{"compound": "Sr₂PdIn₃", "space_group": "Cm", "method": "r2SCAN meta-GGA", "Pd–In nearest-neighbor distance [Å]": 2.78, "Sr–In nearest-neighbor distance [Å]": 3.32, "Sr–Pd nearest-neighbor distance [Å]": 3.32}
{"compound": "Ti₃V₃C", "space_group": "Fd3̄m", "method": "r2SCAN meta-GGA", "Ti–C nearest-neighbor distance [Å]": 2.16, "shortest V–V bond length [Å]": 2.49}
{"compound": "Ca₈MgRh₂", "space_group": "C2/m", "method": "r2SCAN meta-GGA", "Ca–Rh nearest-neighbor distance [Å]": 2.97, "Ca–Mg nearest-neighbor distance [Å]": 3.44}
{"compound": "Sc₅CuIn₃", "space_group": "P6₃/mcm", "method": "r2SCAN meta-GGA", "Sc–Cu nearest-neighbor distance [Å]": 2.70, "Sc–In nearest-neighbor distance [Å]": 2.98}
{"compound": "MgCu₅Al₂", "space_group": "P4/mmm", "method": "r2SCAN meta-GGA", "Cu–Al nearest-neighbor distance [Å]": 2.52, "shortest Cu–Cu bond length [Å]": 2.52, "Mg–Cu nearest-neighbor distance [Å]": 2.61}
{"compound": "BaAgAmSe3", "space_group": "Cmcm", "method": "r2SCAN+rVV10", "Ag–Se nearest-neighbor distance [Å]": 2.62, "Am–Se nearest-neighbor distance [Å]": 2.92, "Ba–Se nearest-neighbor distance [Å]": 3.23}
{"compound": "Zr₃TiMn₈", "space_group": "P1", "method": "r2SCAN meta-GGA", "shortest Mn–Mn bond length [Å]": 2.50, "Ti–Mn nearest-neighbor distance [Å]": 2.88, "Zr–Mn nearest-neighbor distance [Å]": 2.89}
{"compound": "V₈Rh", "space_group": "I4/mmm", "method": "r2SCAN meta-GGA", "shortest V–V bond length [Å]": 2.53, "V–Rh nearest-neighbor distance [Å]": 2.61}
{"compound": "CsNpS2", "space_group": "P63/mmc", "method": "r2SCAN+rVV10", "Np–S nearest-neighbor distance [Å]": 2.84, "Cs–S nearest-neighbor distance [Å]": 3.48}
{"compound": "ScAsSe", "space_group": "Pnma", "method": "r2SCAN meta-GGA", "shortest As–As bond length [Å]": 2.49, "Sc–Se nearest-neighbor distance [Å]": 2.79}
{"compound": "YMg₂Pt₄Al", "space_group": "R3̄m", "method": "r2SCAN meta-GGA", "Pt–Al nearest-neighbor distance [Å]": 2.48, "Mg–Pt nearest-neighbor distance [Å]": 2.65, "Y–Pt nearest-neighbor distance [Å]": 2.96}
{"compound": "LiPd₂Au₅", "space_group": "I4/mmm", "method": "r2SCAN meta-GGA", "shortest Au–Au bond length [Å]": 2.78, "Li–Au nearest-neighbor distance [Å]": 2.78, "Pd–Au nearest-neighbor distance [Å]": 2.78}